Calculated properties

According to transition-state theory on HSE06-D3(BJ)//r2SCAN+rVV10, the reaction O-[C3H9Si]* + Ru(dmpd)2 → O-Ru(dmpd)* + [C3H9Si]dmpd (Ru(dmpd)2 = bis(2,4-dimethylpentadienyl)ruthenium) at a full inhibitor layer of (dimethylamino)trimethylsilane (bound by SiMe3(NMe2) + H* → SiC3H9* + C2H7N; 2.8 per nm²) on a-SiO₂ (4.1 OH/nm²) (1.45 nm² cell, gas at 10 Pa) (remark: not checked against measurements; from a constrained structure, not a true saddle; one patch of a glass that a learned potential made; the slab has a lower form; with estimated vibrations) has a log10 of the rate constant of the reaction from the adsorbed state in s⁻¹ (250 °C) of -33.6.